Simulation summary

Hf7C3 (space group R-3m) by r2SCAN+D3(BJ) -> density of states within about 0.4 eV of the Fermi level 0.525 states/eV per atom
MoRu5 (space group P-6m2) by HSEsol -> density of states within about 0.4 eV of the Fermi level 0.707 states/eV per atom
SnSi4C2Ge3 (space group Cm), C_i[0], 30-atom cell by hybrid DFT (HSE06) -> density of states within about 0.4 eV of the Fermi level 0.100 states/eV per atom
La2Nb2O5S2 (space group I4/mmm), neutral B interstitial, 33-atom cell by TM -> density of states within about 0.4 eV of the Fermi level 0.104 states/eV per atom